Simulation summary

CdZnSi2As4 (space group I-4, No. 82) by PET-MAD-S 1.6 (machine-learned potential) -> enthalpy of formation -0.23 eV atom⁻¹
La2ZnSi (space group Amm2, No. 38) by BEEF-vdW -> mean atomic volume 26.8 Å³/atom
gallium tantalate (space group F-43m, No. 216) by GGA-PBEsol -> Debye temperature from elastic constants 262.2 K
CuSiSO2 (space group Pmc2_1, No. 26), at a pressure of 1 GPa by rMS-RPBEl -> N(E) within ~0.2 eV of EF 0.302 states/eV per atom, spin polarization P close to the Fermi level -72.87 %
V2Ni2PtPd (space group Pmm2, No. 25), biaxially strained by -1% in the (100) plane by WC -> mean atomic volume 12.5 Å³/atom
ZnPbP2 (space group I-42d, No. 122), biaxially strained by +3% in the (001) plane by r2SCAN meta-GGA -> lowest optical phonon frequency at Γ (imaginary shown as negative) 64.89 cm^-1
Be2PbSiP4 (space group I-4, No. 82), using the Be2GeSiP4 cell parameters by r2SCAN+rVV10 -> N(E) within ~0.2 eV of EF 0.012 states/eV per atom
HgMg3Te4 (space group Amm2, No. 38), under uniaxial strain of -1% in the [001] direction by HSE06 hybrid DFT -> calculated direct gap Eg,dir 1.731 eV
Pt5Cd (space group Cmmm, No. 65) by PET-OMAD-S (machine-learned potential) -> K0 226 GPa
silica (space group P2_1/c, No. 14), biaxially strained by -2.4% in the (001) plane by r2SCAN meta-GGA -> maximum first-shell Si–neighbour separation r_max 1.615 angstrom
TiCo4Cu3 (space group I4/mmm, No. 139) by r2SCAN meta-GGA (remark: doubtful) -> enthalpy of formation 0.00 eV atom⁻¹
MgPd3Au2 (space group P-3m1, No. 164) by r2SCAN meta-GGA -> N(E) within ~0.2 eV of EF 0.214 states/eV per atom